{"compound": "low-density a-InGaZnO4 model with ρ = 5.53 g·cm⁻³", "system": "Ga atom (bonded to 4 O; 3.41 Å from the defect) at an O vacancy holding two H (charge 0; as two H on metals; the missing O was bonded to 3 In and 1 Ga; nearest metals Ga at 1.9 Å, In at 2.3 Å, In at 2.4 Å, In at 2.8 Å and Zn at 3.3 Å)", "method": "r²SCAN", "remark": "not checked against measurements; a learned potential made the glass; includes a lasting rearrangement of the glass; with the core hole its sign may differ", "Ga 1s BE shift (initial state only) vs. mean Ga BE of the defect-free film [eV]": 0.30, "initial-state Ga 1s core-level binding energy shift relative to the same atom in the defect-free structure [eV]": -0.02}
{"compound": "clean Ge(001)-(2×1) surface", "system": "reaction GeH3Cl(g) → GeH3* + Cl* (dissociative adsorption; the two halves go to facing atoms of two dimer rows) at whichever two nearby dimer atoms give the lowest path (bare Ge and bare Ge), A = 2.56 nm² per surface cell", "method": "RPBE//r2SCAN+rVV10", "remark": "not checked against measurements", "adsorption energy of the reactant before it reacts (negative values mean binding) [eV]": 0.10, "energy of the product relative to the separated reactants [eV]": -0.82, "reaction energy at the most stable site found, from separated reactants to product [eV]": -1.11}